Computed values

When CuNaS3Zr (Cmcm) is calculated with r2SCAN, the volume per atom is 19.6 Å^3/atom.